First-principles data

Ag2VO3F [P21/c, #14] was studied in r2SCAN, where its bulk modulus B0 equals 77 GPa.
Within r2SCAN+rVV10, C12H12O2 [P21/c, #14] is found to have a shortest C–H distance of 1.08 Å, a shortest C–O distance of 1.35 Å and a nearest-neighbour C–C distance of 1.37 Å.
KThBr5 [Cmcm, #63] was studied in r2SCAN+rVV10, where its shortest Th–Br distance equals 2.84 Å and its shortest K–Br distance equals 3.19 Å.
Within r2SCAN, LaBe3As3 [Pnma] is found to have a density of states at the Fermi level of 0.017 per eV per atom.
Cs3KAu2O [Immm, #71] was studied in r2SCAN, where its electron band mass equals 0.55 m_e.
Sc5Ni [C2/m, #12] was studied in r2SCAN, where its local magnetic moment on Ni equals 0.07 Bohr magnetons.
Within r2SCAN, NbPS [Immm, #71] is found to have a small-sphere absorption in water over the 400–700 nm range of 8.7 μm²/μm³ and a small-sphere absorption in water over the 700–1350 nm range of 4.3 μm²/μm³.
Sc5MgAl3 [P63/mcm, #193] was studied in r2SCAN, where its worst-axis resistivity scaling figure of merit ρ0 × λ equals 50.1 ×10⁻¹⁶ Ω m² and its spin polarization of the current equals 20 %.